tetragonal Sc-Cu-Bi compound Sc2Cu2Bi (No. 127), neutral Sc monovacancy, supercell of 30 atoms / r2SCAN meta-GGA / avg. 1NN radial relaxation around the defect (+ outward, − inward) 0.027 Å / maximum host-atom displacement Δr_max 0.068 Å
tetragonal Y8S7 (yttrium sulfide) (No. 139), neutral Y monovacancy (site 1 of 3), supercell of 30 atoms / r2SCAN meta-GGA / avg. 1NN radial relaxation around the defect (+ outward, − inward) -0.010 Å / maximum host-atom displacement Δr_max 0.029 Å
tetragonal Nb-V-Pt compound Nb6VPt (No. 139), neutral antisite vanadium on the Nb sublattice (next to 12 Nb, 1 Pt and 1 V), supercell of 32 atoms / r2SCAN meta-GGA / avg. 1NN radial relaxation around the defect (+ outward, − inward) -0.023 Å / maximum host-atom displacement Δr_max 0.037 Å
rhombohedral AsP3 (No. 160), neutral P monovacancy (site 3 of 3), supercell of 64 atoms / rVV10 / avg. 1NN radial relaxation around the defect (+ outward, − inward) 0.073 Å / maximum host-atom displacement Δr_max 0.112 Å
rhombohedral ordered Ga0.4Al0.6P0.2As0.8 (No. 160), neutral As monovacancy (site 4 of 4), supercell of 70 atoms / HSE06 hybrid DFT / avg. 1NN radial relaxation around the defect (+ outward, − inward) -0.247 Å / maximum host-atom displacement Δr_max 0.287 Å
cubic BaPdP (barium palladium phosphide) (No. 198), neutral P monovacancy, supercell of 24 atoms / r2SCAN meta-GGA / avg. 1NN radial relaxation around the defect (+ outward, − inward) 0.334 Å / maximum host-atom displacement Δr_max 0.337 Å
orthorhombic Si3CGe2 (No. 44), neutral C monovacancy, supercell of 30 atoms / r2SCAN meta-GGA / avg. 1NN radial relaxation around the defect (+ outward, − inward) -0.076 Å / maximum host-atom displacement Δr_max 0.480 Å
tetragonal Sr-Pt-Zn-Ga compound Sr2PtZn3Ga4 (No. 115), neutral antisite Pt on the Zn sublattice (5-fold site), supercell of 30 atoms / r2SCAN meta-GGA / avg. 1NN radial relaxation around the defect (+ outward, − inward) -0.017 Å / maximum host-atom displacement Δr_max 0.278 Å
monoclinic SnSi5C6 (No. 8), neutral Si monovacancy (site 1 of 5), supercell of 36 atoms / r2SCAN meta-GGA (remark: doubtful: the run may have ended in a false, metastable or unconverged electronic or spin state) / avg. 1NN radial relaxation around the defect (+ outward, − inward) 0.203 Å / maximum host-atom displacement Δr_max 0.230 Å
hexagonal TaTi6SiC4 (No. 187), neutral C monovacancy (site 1 of 2), supercell of 48 atoms / r2SCAN meta-GGA / avg. 1NN radial relaxation around the defect (+ outward, − inward) 0.062 Å / maximum host-atom displacement Δr_max 0.070 Å
LiMnO4 (Cmcm), neutral Mn vacancy, 48-atom cell / r2SCAN meta-GGA / avg. 1NN radial relaxation around the defect (+ outward, − inward) -0.362 Å / maximum host-atom displacement Δr_max 0.918 Å
cubic Sc-Pd-Ag compound Sc2PdAg (No. 225), neutral Ag monovacancy, supercell of 32 atoms / r2SCAN meta-GGA / avg. 1NN radial relaxation around the defect (+ outward, − inward) -0.083 Å / maximum host-atom displacement Δr_max 0.083 Å
orthorhombic Ga2AlSb3 (gallium aluminum antimonide) (No. 25), neutral antisite Al on the Ga sublattice (site 2 of 3), supercell of 24 atoms / r2SCAN meta-GGA / avg. 1NN radial relaxation around the defect (+ outward, − inward) 0.011 Å / maximum host-atom displacement Δr_max 0.013 Å
tetragonal ordered RuGe0.5Sn0.5 (No. 123), neutral antisite Sn on the Ge sublattice, supercell of 32 atoms / r2SCAN meta-GGA / avg. 1NN radial relaxation around the defect (+ outward, − inward) 0.053 Å / maximum host-atom displacement Δr_max 0.053 Å
monoclinic ordered Sn0.5Ge6.5C (No. 8), neutral Ge monovacancy (site 10 of 13), supercell of 48 atoms / r2SCAN meta-GGA / avg. 1NN radial relaxation around the defect (+ outward, − inward) 0.714 Å / maximum host-atom displacement Δr_max 2.569 Å
orthorhombic CaPbHf2O6 (calcium lead hafnium oxide) (No. 44), neutral antisite Ca on the Pb sublattice, supercell of 40 atoms / HSE06 hybrid DFT / avg. 1NN radial relaxation around the defect (+ outward, − inward) -0.118 Å / maximum host-atom displacement Δr_max 0.170 Å